Computed values

Within r2SCAN, YMg2CBi [P4/mmm, No. 123] is found to have an ε_1 at 633 nm of 15 and an optical dielectric constant (imaginary part, 633 nm) of 19.